Relaxed structures from a DFT study of W on Hf's site next to a vacancy of O in HfZrO4 (Pc)

They can include metastable forms and reference structures, such as a clean host or a free molecule. Learned potentials proposed many of the starting structures, and made any amorphous part.

A periodic cell (Hf23O95WZr24, charge +4), relaxed in HSE06:
143
Lattice="-5.2703 -10.0914 5.0721 -5.2277 5.0457 -10.1443 5.2845 -5.0457 -10.1443" pbc="T T T"
Zr -0.097 -1.141 -17.805
O -1.363 0.031 -16.446
O -0.662 -2.495 -15.917
W 0.321 -3.753 -15.078
Hf -2.491 -1.157 -15.149
Hf -2.642 -6.462 -15.003
O -1.071 -4.833 -14.396
O -3.777 -5.13 -13.897
O -3.795 -0.174 -13.911
O -1.178 0.177 -13.929
O -4.333 -7.738 -13.618
O 0.728 -2.89 -13.459
O -4.525 -2.791 -13.448
O -1.853 -2.181 -13.418
O -1.827 -7.203 -13.308
Zr -5.398 -6.223 -12.674
Zr -0.057 -6.228 -12.678
Zr -2.75 -8.939 -12.64
Zr 2.605 -3.865 -12.631
Zr -2.808 -3.759 -12.615
Zr -0.143 -1.103 -12.616
Zr -2.766 1.207 -12.627
O -1.357 -4.85 -11.561
O -4.008 -10.315 -11.39
O -1.367 -9.891 -11.393
O -4.02 -5.236 -11.393
O 1.281 -5.216 -11.418
O 3.896 -4.879 -11.377
O -1.368 0.185 -11.384
O -4.028 -0.178 -11.337
O -3.332 -7.915 -10.889
O -5.972 -7.315 -10.932
O -0.657 -7.203 -10.888
O -3.359 -2.835 -10.876
O 1.935 -2.826 -10.908
O -5.981 -2.221 -10.866
O -0.712 -2.191 -10.884
O -3.341 2.176 -10.821
Hf 0.182 -8.917 -10.165
Hf -2.416 -6.215 -10.193
Hf -5.092 -3.919 -10.153
Hf -2.384 -11.228 -10.101
Hf -5.057 -8.931 -10.108
Hf 2.822 -6.231 -10.131
Hf 0.226 -3.844 -10.15
Hf -2.436 -1.158 -10.104
Hf -5.074 1.169 -10.046
O -1.174 -9.917 -8.872
O -3.794 -5.255 -8.884
O 1.45 -5.219 -8.867
O -6.425 -4.913 -8.88
O -1.189 -4.854 -8.939
O 4.087 -4.824 -8.854
O -3.81 -10.293 -8.849
O -3.802 -0.204 -8.779
O -1.19 0.202 -8.846
O -6.456 0.19 -8.598
O 0.727 -7.891 -8.358
O -1.888 -7.226 -8.381
O -4.524 -2.913 -8.402
O -7.124 -2.238 -8.365
O -1.894 -2.201 -8.364
O -1.879 -12.276 -8.341
O -4.528 -7.928 -8.34
O -7.151 -7.238 -8.329
O 3.37 -7.197 -8.327
O 0.744 -2.86 -8.348
O -4.509 2.217 -8.31
Zr 2.375 -8.819 -7.659
Zr -0.104 -11.281 -7.591
Zr -2.749 -8.888 -7.59
Zr -5.372 -6.24 -7.584
Zr -0.172 -6.189 -7.612
Zr -8.02 -3.925 -7.644
Zr -2.767 -3.883 -7.64
Zr 2.492 -3.867 -7.58
Zr -5.376 -1.344 -7.591
Zr -0.16 -1.195 -7.596
Zr -2.775 1.216 -7.584
O -4.004 -10.252 -6.311
O 1.39 -10.301 -6.314
O -1.338 -9.898 -6.328
O -9.26 -5.276 -6.327
O -4.022 -5.165 -6.325
O 1.216 -5.244 -6.31
O -1.412 -4.85 -6.332
O -6.636 -4.837 -6.328
O -4.476 0.108 -6.295
O -1.55 0.113 -6.296
O -3.502 -2.661 -5.952
O -8.631 -2.938 -5.883
O -0.702 -12.291 -5.831
O -3.345 -7.868 -5.816
O 1.962 -7.91 -5.822
O -5.977 -7.225 -5.778
O -0.703 -7.231 -5.811
O 1.91 -2.881 -5.795
O -0.73 -2.232 -5.78
O -6.127 -2.065 -5.798
O -3.345 2.159 -5.65
Hf 0.176 -13.985 -5.102
Hf -2.424 -11.25 -5.062
Hf 0.202 -8.9 -5.063
Hf -7.697 -6.219 -5.068
Hf -5.092 -3.841 -5.083
Hf -5.06 -8.902 -5.043
Hf -2.442 -6.224 -5.049
Hf 0.185 -3.894 -5.045
Hf -2.389 -1.27 -4.972
O -3.814 -10.268 -3.793
O -1.174 -9.905 -3.8
O -9.11 -5.197 -3.789
O -3.847 -5.186 -3.825
O -1.204 -4.86 -3.753
O -6.472 -4.829 -3.798
O -3.777 -0.104 -3.838
O -1.154 0.148 -3.761
O -1.88 -12.297 -3.293
O -4.548 -7.896 -3.273
O -1.939 -7.214 -3.253
O 0.721 -2.879 -3.26
O -4.492 -2.814 -3.329
O -7.202 -7.204 -3.246
O -1.899 -2.213 -3.228
Zr -2.796 -8.905 -2.516
Zr -5.412 -6.228 -2.543
Zr -0.178 -6.221 -2.468
Zr -2.78 -3.91 -2.485
Zr -0.116 -1.224 -2.496
O -4.101 -10.27 -1.252
O -1.438 -9.948 -1.257
O -4.056 -5.231 -1.27
O -1.432 -4.865 -1.133
O -6.025 -7.269 -0.762
O -3.378 -7.902 -0.723
O -3.361 -2.853 -0.72
O -0.719 -2.202 -0.673
Hf -2.468 -11.303 0.012
Hf -5.11 -8.92 0.016
Hf -2.484 -6.271 0.05
O -3.833 -10.301 1.261
O -3.864 -5.211 1.257
O -4.539 -7.907 1.771

A periodic cell (Hf23O95WZr24, charge +3, net moment 1 μB), relaxed in HSE06:
143
Lattice="-5.2703 -10.0914 5.0721 -5.2277 5.0457 -10.1443 5.2845 -5.0457 -10.1443" pbc="T T T"
Zr -0.098 -1.146 -17.813
O -1.364 0.038 -16.456
O -0.666 -2.49 -15.92
Hf -2.484 -1.158 -15.153
W 0.363 -3.74 -15.125
Hf -2.559 -6.394 -15.037
O -1.134 -4.867 -14.247
O -3.815 -5.181 -13.916
O -3.796 -0.171 -13.922
O -1.173 0.169 -13.939
O -4.435 -7.84 -13.503
O -4.518 -2.817 -13.45
O 0.712 -2.899 -13.369
O -1.876 -2.171 -13.409
O -1.88 -7.211 -13.319
Zr -5.405 -6.235 -12.674
Zr -0.098 -6.177 -12.722
Zr -2.77 -3.815 -12.671
Zr -2.768 -8.945 -12.647
Zr 2.568 -3.846 -12.641
Zr -0.128 -1.143 -12.63
Zr -2.761 1.201 -12.635
O -1.361 -4.844 -11.503
O -4.015 -10.325 -11.393
O -1.373 -9.895 -11.399
O -4.006 -5.253 -11.408
O 1.272 -5.226 -11.427
O 3.894 -4.862 -11.389
O -4.026 -0.175 -11.363
O -1.371 0.183 -11.392
O -3.323 -7.933 -10.863
O -5.97 -7.3 -10.905
O -0.67 -7.204 -10.897
O -3.336 -2.853 -10.903
O 1.953 -2.844 -10.871
O -5.963 -2.212 -10.859
O -0.691 -2.18 -10.856
O -3.338 2.176 -10.826
Hf 0.177 -8.907 -10.183
Hf -2.413 -6.227 -10.185
Hf -5.067 -3.918 -10.17
Hf 0.222 -3.856 -10.151
Hf -2.382 -11.227 -10.105
Hf -5.056 -8.933 -10.113
Hf 2.821 -6.215 -10.147
Hf -2.432 -1.178 -10.131
Hf -5.072 1.175 -10.071
O -3.805 -10.289 -8.857
O -1.171 -9.904 -8.877
O -3.797 -5.252 -8.889
O 1.447 -5.225 -8.871
O -6.423 -4.897 -8.883
O -1.188 -4.855 -8.918
O 4.076 -4.831 -8.866
O -1.189 0.196 -8.86
O -3.804 -0.205 -8.83
O -6.45 0.202 -8.605
O 0.719 -7.89 -8.361
O -1.892 -7.22 -8.362
O -4.514 -2.908 -8.407
O -7.129 -2.219 -8.351
O -1.905 -2.191 -8.354
O -1.874 -12.256 -8.322
O -4.532 -7.93 -8.333
O -7.158 -7.229 -8.324
O 3.368 -7.192 -8.337
O 0.73 -2.875 -8.332
O -4.514 2.206 -8.32
Zr 2.373 -8.811 -7.674
Zr -0.102 -11.272 -7.598
Zr -2.753 -8.892 -7.595
Zr -5.375 -6.234 -7.592
Zr -0.169 -6.188 -7.604
Zr -8.015 -3.906 -7.629
Zr -2.761 -3.886 -7.636
Zr 2.486 -3.867 -7.583
Zr -5.338 -1.316 -7.609
Zr -0.155 -1.193 -7.603
Zr -2.774 1.192 -7.606
O -3.997 -10.262 -6.318
O 1.41 -10.293 -6.331
O -1.331 -9.893 -6.334
O -9.262 -5.265 -6.333
O -4.021 -5.182 -6.328
O 1.215 -5.236 -6.311
O -1.41 -4.851 -6.324
O -6.629 -4.833 -6.329
O -4.308 0.02 -6.323
O -1.493 0.139 -6.313
O -3.463 -2.712 -5.926
O -0.676 -12.266 -5.803
O -3.337 -7.879 -5.806
O 1.957 -7.909 -5.827
O -5.972 -7.226 -5.783
O -0.7 -7.228 -5.799
O -8.595 -2.935 -5.819
O 1.914 -2.878 -5.787
O -0.729 -2.213 -5.781
O -6.075 -2.049 -5.809
O -3.303 2.163 -5.679
Hf 0.179 -13.976 -5.092
Hf -2.424 -11.248 -5.063
Hf -5.064 -8.911 -5.055
Hf 0.198 -8.907 -5.068
Hf -7.693 -6.22 -5.071
Hf -5.082 -3.84 -5.078
Hf -2.443 -6.223 -5.047
Hf 0.179 -3.877 -5.045
Hf -2.416 -1.226 -5.015
O -3.823 -10.271 -3.798
O -1.191 -9.899 -3.804
O -9.11 -5.225 -3.799
O -3.842 -5.175 -3.827
O -1.201 -4.858 -3.753
O -6.471 -4.833 -3.802
O -3.795 -0.099 -3.843
O -1.171 0.171 -3.778
O -1.911 -12.281 -3.276
O -4.547 -7.898 -3.276
O 0.713 -2.87 -3.257
O -4.521 -2.804 -3.315
O -1.918 -2.189 -3.255
O -7.197 -7.205 -3.246
O -1.937 -7.212 -3.248
Zr -2.794 -8.91 -2.523
Zr -5.414 -6.228 -2.542
Zr -0.169 -6.231 -2.48
Zr -2.781 -3.883 -2.492
Zr -0.131 -1.202 -2.513
O -4.079 -10.271 -1.256
O -1.425 -9.938 -1.259
O -4.054 -5.222 -1.28
O -1.428 -4.862 -1.142
O -3.364 -7.9 -0.721
O -5.995 -7.248 -0.741
O -3.352 -2.857 -0.709
O -0.723 -2.195 -0.696
Hf -2.464 -11.292 0.012
Hf -5.1 -8.919 0.012
Hf -2.476 -6.265 0.047
O -3.863 -5.209 1.248
O -3.833 -10.287 1.262
O -4.538 -7.907 1.793

A periodic cell (Hf23O95WZr24, charge +3, net moment 1 μB), relaxed in HSE06:
143
Lattice="-5.2703 -10.0914 5.0721 -5.2277 5.0457 -10.1443 5.2845 -5.0457 -10.1443" pbc="T T T"
Zr -0.095 -1.166 -17.752
O -1.366 0.103 -16.447
O -0.656 -2.34 -15.92
Hf -2.436 -1.177 -15.177
W 0.333 -3.749 -15.086
Hf -2.594 -6.423 -15.012
O -1.128 -4.875 -14.278
O -3.81 -5.164 -13.906
O -3.779 -0.183 -13.921
O -1.164 0.18 -13.928
O -4.391 -7.791 -13.549
O 0.747 -2.872 -13.446
O -4.521 -2.815 -13.443
O -1.855 -2.177 -13.409
O -1.853 -7.215 -13.311
Zr -5.401 -6.222 -12.673
Zr -0.081 -6.189 -12.718
Zr -2.781 -3.794 -12.655
Zr -2.763 -8.942 -12.64
Zr 2.59 -3.868 -12.641
Zr -0.131 -1.115 -12.628
Zr -2.756 1.195 -12.64
O -1.353 -4.84 -11.522
O -4.012 -10.26 -11.392
O -1.369 -9.897 -11.396
O -4.007 -5.237 -11.403
O 1.276 -5.218 -11.425
O 3.898 -4.873 -11.379
O -1.366 0.186 -11.386
O -4.018 -0.178 -11.347
O -3.323 -7.903 -10.869
O -5.962 -7.277 -10.905
O -0.661 -7.202 -10.889
O -3.337 -2.841 -10.894
O 1.946 -2.834 -10.898
O -5.963 -2.21 -10.858
O -0.693 -2.181 -10.875
O -3.336 2.179 -10.836
Hf 0.177 -8.907 -10.172
Hf -2.406 -6.215 -10.188
Hf -5.072 -3.914 -10.165
Hf 0.226 -3.849 -10.152
Hf -2.396 -11.23 -10.113
Hf -5.056 -8.911 -10.11
Hf 2.83 -6.224 -10.132
Hf -2.43 -1.166 -10.113
Hf -5.066 1.172 -10.064
O -3.802 -10.283 -8.853
O -1.169 -9.907 -8.869
O -3.791 -5.25 -8.885
O 1.449 -5.219 -8.874
O -6.42 -4.897 -8.88
O -1.183 -4.849 -8.921
O 4.087 -4.841 -8.848
O -3.8 -0.205 -8.786
O -1.181 0.198 -8.85
O -6.456 0.193 -8.616
O -1.872 -12.28 -8.35
O 0.723 -7.892 -8.356
O -1.886 -7.217 -8.366
O -4.513 -2.909 -8.408
O -7.125 -2.226 -8.358
O -1.895 -2.199 -8.361
O -4.523 -7.922 -8.326
O -7.148 -7.233 -8.33
O 3.362 -7.195 -8.327
O 0.737 -2.859 -8.345
O -4.514 2.216 -8.342
Zr 2.375 -8.816 -7.665
Zr -0.106 -11.276 -7.595
Zr -2.746 -8.887 -7.593
Zr -5.372 -6.231 -7.587
Zr -0.165 -6.186 -7.607
Zr -8.016 -3.912 -7.629
Zr -2.76 -3.884 -7.637
Zr 2.494 -3.867 -7.587
Zr -5.366 -1.334 -7.609
Zr -0.162 -1.194 -7.595
Zr -2.786 1.238 -7.582
O -3.998 -10.253 -6.314
O 1.398 -10.303 -6.323
O -1.334 -9.899 -6.33
O -9.26 -5.268 -6.324
O -4.018 -5.165 -6.324
O 1.23 -5.245 -6.317
O -6.631 -4.835 -6.327
O -1.404 -4.85 -6.326
O -4.493 0.105 -6.292
O -1.558 0.118 -6.296
O -3.486 -2.669 -5.946
O -0.689 -12.283 -5.818
O -3.334 -7.873 -5.805
O 1.956 -7.921 -5.821
O -5.968 -7.223 -5.783
O -0.697 -7.229 -5.802
O -8.611 -2.938 -5.842
O 1.913 -2.867 -5.797
O -0.724 -2.23 -5.775
O -6.102 -2.064 -5.809
O -3.351 2.247 -5.766
Hf 0.178 -13.986 -5.079
Hf -2.424 -11.25 -5.062
Hf 0.201 -8.905 -5.067
Hf -7.695 -6.217 -5.069
Hf -5.085 -3.836 -5.076
Hf -5.062 -8.905 -5.047
Hf -2.436 -6.223 -5.045
Hf 0.202 -3.897 -5.046
Hf -2.39 -1.264 -4.972
O -3.816 -10.269 -3.793
O -1.187 -9.898 -3.801
O -9.097 -5.214 -3.787
O -3.837 -5.18 -3.824
O -1.192 -4.86 -3.755
O -6.463 -4.831 -3.8
O -3.787 -0.131 -3.828
O -1.153 0.153 -3.764
O -1.891 -12.288 -3.286
O -4.541 -7.892 -3.276
O -7.186 -7.209 -3.263
O 0.727 -2.877 -3.264
O -4.502 -2.812 -3.319
O -1.932 -7.21 -3.247
O -1.895 -2.209 -3.228
Zr -2.795 -8.904 -2.52
Zr -5.408 -6.224 -2.544
Zr -0.159 -6.226 -2.479
Zr -2.778 -3.899 -2.483
Zr -0.112 -1.219 -2.497
O -4.102 -10.259 -1.251
O -1.434 -9.933 -1.258
O -4.052 -5.226 -1.274
O -1.424 -4.866 -1.145
O -6.005 -7.262 -0.761
O -3.367 -7.898 -0.718
O -3.351 -2.859 -0.707
O -0.72 -2.205 -0.691
Hf -2.464 -11.291 0.015
Hf -5.105 -8.91 0.021
Hf -2.476 -6.261 0.045
O -3.827 -10.291 1.268
O -3.863 -5.212 1.253
O -4.534 -7.905 1.783

A periodic cell (Hf23O95WZr24, charge +2), relaxed in HSE06:
143
Lattice="-5.2703 -10.0914 5.0721 -5.2277 5.0457 -10.1443 5.2845 -5.0457 -10.1443" pbc="T T T"
Zr -0.097 -1.189 -17.74
O -1.366 -4.874 -16.46
O -1.355 0.202 -16.472
O -0.682 -2.184 -15.937
Hf -2.416 -6.214 -15.169
Hf 0.214 -3.872 -15.206
Hf -2.407 -1.159 -15.219
O -1.164 -4.854 -13.93
O -3.795 -0.162 -13.945
O -1.161 0.201 -13.947
O -3.786 -5.248 -13.744
O -4.532 -7.919 -13.43
O -1.869 -7.254 -13.431
O 0.734 -2.857 -13.417
O -4.497 -2.826 -13.418
O -1.905 -2.152 -13.415
Zr -2.759 -8.916 -12.7
Zr -5.407 -6.249 -12.657
Zr -0.142 -6.242 -12.674
Zr 2.491 -3.862 -12.664
Zr -0.128 -1.18 -12.683
Zr -2.745 1.195 -12.666
Zr -2.747 -3.785 -12.62
O -4.002 -10.241 -11.398
O -1.393 -9.902 -11.401
O 1.185 -5.217 -11.391
O -1.544 -4.967 -11.391
O 3.844 -4.885 -11.398
O -4.008 -0.232 -11.396
O -1.386 0.163 -11.398
O -3.391 -7.77 -10.971
O -0.669 -7.279 -10.854
O -5.945 -7.205 -10.858
O 1.908 -2.848 -10.854
O -0.783 -2.274 -10.934
O -3.321 2.17 -10.871
O -3.403 -2.966 -10.785
O -5.886 -2.311 -10.843
W -5.15 -3.836 -10.151
Hf -2.421 -11.275 -10.132
Hf -5.056 -8.911 -10.148
Hf 0.212 -8.943 -10.121
Hf 2.821 -6.24 -10.13
Hf 0.193 -3.866 -10.117
Hf -2.435 -1.182 -10.128
Hf -5.055 1.161 -10.132
Hf -2.349 -6.327 -10.041
O -3.831 -5.193 -9.074
O -3.808 -10.261 -8.879
O -1.175 -9.919 -8.854
O 1.46 -5.231 -8.863
O -1.152 -4.895 -8.854
O 4.076 -4.874 -8.869
O -6.346 -4.824 -8.939
O -3.806 -0.199 -8.866
O -1.185 0.15 -8.888
O -6.427 0.163 -8.868
O -4.491 -7.89 -8.372
O -4.547 -2.907 -8.424
O -1.889 -2.205 -8.36
O -1.909 -12.27 -8.324
O 0.736 -7.92 -8.326
O -7.158 -7.194 -8.345
O -1.875 -7.247 -8.28
O 3.359 -7.232 -8.33
O 0.736 -2.859 -8.349
O -7.156 -2.18 -8.339
O -4.532 2.171 -8.346
Zr -2.758 -3.876 -7.655
Zr -0.147 -11.281 -7.56
Zr -2.769 -8.948 -7.571
Zr 2.501 -8.897 -7.565
Zr -5.384 -6.247 -7.621
Zr -0.094 -6.236 -7.565
Zr 2.498 -3.871 -7.605
Zr -8.038 -3.827 -7.566
Zr -5.393 -1.198 -7.589
Zr -0.129 -1.175 -7.593
Zr -2.769 1.183 -7.598
O -4.01 -5.234 -6.402
O -6.65 -4.872 -6.366
O -4.04 -10.283 -6.324
O -1.404 -9.912 -6.3
O -9.292 -5.233 -6.325
O 1.25 -5.211 -6.321
O -1.395 -4.859 -6.337
O -4.027 -0.18 -6.325
O -1.387 0.185 -6.335
O 1.225 -10.277 -6.241
O -3.356 -2.839 -5.87
O -0.735 -12.299 -5.788
O -3.337 -7.906 -5.788
O 1.919 -7.89 -5.785
O -5.963 -7.247 -5.833
O -0.692 -7.23 -5.761
O -8.609 -2.845 -5.792
O 1.926 -2.84 -5.802
O -5.989 -2.201 -5.804
O -0.706 -2.178 -5.803
O -3.341 2.203 -5.81
Hf 0.172 -13.974 -5.062
Hf -2.451 -11.27 -5.052
Hf -5.079 -8.915 -5.062
Hf -7.697 -6.226 -5.083
Hf -2.441 -6.217 -5.08
Hf -5.063 -3.872 -5.09
Hf 0.185 -3.844 -5.074
Hf -2.449 -1.176 -5.072
Hf 0.182 -8.897 -5.021
O -3.824 -10.264 -3.799
O -1.195 -9.907 -3.775
O -9.075 -5.24 -3.806
O -3.819 -5.223 -3.827
O -6.449 -4.875 -3.827
O -1.194 -4.845 -3.815
O -3.818 -0.178 -3.796
O -1.18 0.176 -3.804
O -4.538 -7.911 -3.262
O -7.161 -7.241 -3.289
O -1.901 -7.21 -3.253
O -4.536 -2.864 -3.291
O 0.72 -2.856 -3.272
O -1.92 -2.192 -3.282
O -1.907 -12.247 -3.238
Zr -0.136 -6.18 -2.593
Zr -2.786 -8.885 -2.538
Zr -5.42 -6.225 -2.534
Zr -2.782 -3.862 -2.527
Zr -0.161 -1.186 -2.524
O -4.003 -10.268 -1.258
O -1.404 -4.945 -1.256
O -1.32 -9.86 -1.218
O -4.042 -5.241 -1.249
O -3.316 -7.896 -0.72
O -5.971 -7.236 -0.724
O -3.343 -2.874 -0.725
O -0.734 -2.223 -0.736
Hf -2.465 -11.268 0.004
Hf -5.076 -8.913 0.014
Hf -2.499 -6.203 0.043
O -3.795 -10.242 1.277
O -3.826 -5.231 1.307
O -4.566 -7.895 1.807

A periodic cell (Hf23O95WZr24, charge +4), relaxed in DD-r2SCAN (20.5% exact exchange):
143
Lattice="-5.2573 -10.0683 5.0593 -5.2122 5.0342 -10.1186 5.2723 -5.0342 -10.1186" pbc="T T T"
Zr -0.089 -1.137 -17.763
O -1.344 0.041 -16.405
O -0.654 -2.478 -15.878
Hf -2.475 -1.149 -15.116
Hf -2.62 -6.437 -14.976
W 0.325 -3.737 -15.041
O -1.077 -4.806 -14.362
O -3.77 -5.127 -13.869
O -3.784 -0.18 -13.881
O -1.175 0.187 -13.897
O -4.332 -7.738 -13.564
O 0.727 -2.889 -13.418
O -4.512 -2.795 -13.406
O -1.843 -2.166 -13.383
O -1.829 -7.167 -13.266
Zr -2.737 -8.915 -12.612
Zr -5.377 -6.206 -12.645
Zr -0.049 -6.21 -12.65
Zr 2.606 -3.853 -12.602
Zr -2.788 -3.756 -12.594
Zr -0.133 -1.096 -12.586
Zr -2.751 1.205 -12.597
O -1.335 -4.829 -11.531
O -3.983 -10.293 -11.364
O -1.349 -9.863 -11.367
O -3.992 -5.228 -11.37
O 1.292 -5.205 -11.392
O 3.9 -4.863 -11.351
O -1.351 0.192 -11.355
O -4.002 -0.178 -11.31
O -5.948 -7.291 -10.894
O -0.646 -7.181 -10.851
O 1.938 -2.819 -10.872
O -3.312 -7.9 -10.847
O -3.336 -2.832 -10.846
O -5.953 -2.21 -10.828
O -0.698 -2.179 -10.848
O -3.321 2.17 -10.784
Hf -2.403 -6.198 -10.17
Hf -2.37 -11.194 -10.08
Hf -5.038 -8.91 -10.086
Hf 0.19 -8.895 -10.14
Hf 2.821 -6.211 -10.108
Hf -5.069 -3.91 -10.134
Hf 0.23 -3.837 -10.129
Hf -2.424 -1.154 -10.083
Hf -5.053 1.167 -10.023
O -1.171 -9.884 -8.855
O -3.785 -5.249 -8.868
O 1.446 -5.212 -8.851
O -6.408 -4.891 -8.864
O -1.186 -4.835 -8.922
O -3.801 -10.275 -8.832
O 4.075 -4.804 -8.836
O -3.789 -0.209 -8.759
O -1.187 0.212 -8.828
O -6.433 0.197 -8.581
O -1.885 -7.196 -8.352
O -4.511 -2.916 -8.381
O -1.875 -12.233 -8.313
O -4.518 -7.919 -8.31
O 0.724 -7.882 -8.328
O -7.135 -7.207 -8.3
O 3.359 -7.169 -8.3
O 0.74 -2.862 -8.32
O -7.106 -2.219 -8.333
O -1.888 -2.185 -8.339
O -4.496 2.206 -8.284
Zr -0.096 -11.252 -7.574
Zr -2.735 -8.866 -7.573
Zr 2.38 -8.799 -7.637
Zr -5.351 -6.221 -7.568
Zr -0.163 -6.172 -7.596
Zr -7.992 -3.914 -7.628
Zr -2.751 -3.874 -7.627
Zr 2.492 -3.856 -7.563
Zr -5.349 -1.34 -7.573
Zr -0.152 -1.19 -7.58
Zr -2.759 1.217 -7.569
O 1.402 -10.28 -6.3
O -3.979 -10.228 -6.297
O -1.32 -9.87 -6.315
O -9.223 -5.264 -6.314
O -3.997 -5.153 -6.311
O 1.226 -5.232 -6.297
O -6.604 -4.819 -6.316
O -1.395 -4.831 -6.317
O -4.456 0.114 -6.277
O -1.535 0.119 -6.28
O -8.596 -2.934 -5.855
O -3.49 -2.647 -5.94
O -0.69 -12.256 -5.805
O -3.327 -7.851 -5.79
O 1.964 -7.893 -5.796
O -5.95 -7.2 -5.753
O -0.692 -7.207 -5.786
O 1.913 -2.875 -5.77
O -0.721 -2.221 -5.755
O -6.098 -2.054 -5.773
O -3.332 2.158 -5.625
Hf 0.181 -13.953 -5.089
Hf -2.414 -11.219 -5.052
Hf 0.205 -8.878 -5.052
Hf -7.671 -6.199 -5.058
Hf -5.072 -3.832 -5.074
Hf -5.042 -8.88 -5.032
Hf -2.43 -6.203 -5.039
Hf 0.189 -3.884 -5.036
Hf -2.381 -1.26 -4.963
O -3.807 -10.25 -3.788
O -1.175 -9.871 -3.795
O -9.084 -5.19 -3.787
O -3.838 -5.177 -3.819
O -6.455 -4.805 -3.795
O -3.773 -0.106 -3.833
O -1.154 0.159 -3.757
O -1.201 -4.839 -3.749
O -1.882 -12.255 -3.278
O -4.538 -7.886 -3.257
O -4.482 -2.815 -3.316
O -7.184 -7.172 -3.231
O -1.936 -7.183 -3.236
O 0.715 -2.881 -3.244
O -1.899 -2.193 -3.214
Zr -2.782 -8.883 -2.512
Zr -5.391 -6.208 -2.54
Zr -0.17 -6.203 -2.464
Zr -2.766 -3.899 -2.48
Zr -0.111 -1.217 -2.493
O -4.077 -10.247 -1.25
O -1.421 -9.919 -1.256
O -4.032 -5.221 -1.266
O -1.415 -4.848 -1.131
O -6.003 -7.248 -0.753
O -3.36 -7.885 -0.709
O -3.345 -2.846 -0.709
O -0.709 -2.192 -0.663
Hf -2.458 -11.271 0.009
Hf -5.092 -8.899 0.013
Hf -2.471 -6.252 0.049
O -3.827 -10.282 1.253
O -3.852 -5.202 1.252
O -4.531 -7.897 1.774
